DFT results

r²SCAN predicts that La6Mg23P (Fm-3m) has a total e–ph coupling constant of 0.50, a relative contribution of the three lowest phonon branches to λ of 28 %, a critical temperature for superconductivity of 0.79 K, a Tc^aniso of 0.81 K, a Tc (McMillan) of 0.96 K and a critical temperature Tc estimated with the Allen–Dynes equation of 0.99 K.
r²SCAN gives PrRuGe (P4/nmm) a total e–ph coupling constant of 0.50, a relative contribution of the three lowest phonon branches to λ of 37 %, a Tc (superconducting, no 4f moments) of 0.97 K, an anisotropic-gap critical temperature with the 4f electrons treated as non-magnetic of 1.0 K, a critical temperature Tc from McMillan's formula with 4f magnetism ignored of 1.1 K and a Tc (Allen-Dynes, no 4f moments) of 1.1 K.